When Ca₆GaZn in I4/mmm is calculated with DFT (r2SCAN), the L* (CIELAB colour) is 86, the color coordinate a* is -1, the yellowness (b*) is 18 and the chroma in the CIE L*a*b* colour space is 18.
We ran DFT (r2SCAN) on BaCaGe₄ in Immm and found that its occupation n_5p per Ba atom is 6.0, its EF-referenced center of mass of the occupied Ba 5p partial DOS is -13.74 eV, its occupation n_4s per Ge atom is 1.5, its EF-referenced center of mass of the occupied Ge 4s partial DOS is -8.51 eV, its occupation n_4p per Ge atom is 3.1 and its EF-referenced center of mass of the occupied Ge 4p partial DOS is -3.03 eV.
We ran r²SCAN+U on Sr₃NiNb₂O₉ (strontium nickel niobate) in P3̄m1 and found that its volume is 12.8 A^3/atom.
When FeO₂₄P₆Sb₃ in R3 is calculated with r²SCAN+U, the bulk modulus B0 is 68 GPa.
When CaLa₂Se₄Y in P2/m is calculated with r²SCAN+rVV10 (remark: metallic, and in good metals electrons carry most of the heat), the ratio of bulk modulus to shear modulus is 1.85, the longitudinal wave speed cL is 4.67 km s⁻¹, the transverse sound velocity is 2.62 km s⁻¹, the Debye-averaged speed of sound is 2.91 km s⁻¹, the θ_Debye is 292 K and the lower limit of lattice thermal conductivity is 0.62 W/(m·K).
We ran DFT (r2SCAN) on scheelite-type sodium technetate(VII) in I4₁/a and found that its conduction-band effective mass is 2.90 m_e.
When Sr(OH)Cl·2H₂O in P4/nmm is calculated with r²SCAN+rVV10, the volume is 10.3 A^3/atom.
When CsHI in Immm is calculated with r²SCAN+rVV10, the conduction-band density-of-states effective mass is 0.95 m_e, the conduction band effective density of states Nc at 300 K is 2.3e+19 cm^-3, the energy separation between the two lowest conduction bands is 0.23 eV, the mh* is 3.3 m_e, the m*_DOS,h is 4.2 m_e and the hole effective density of states (Nv) at 300 K is 2.2e+20 cm^-3.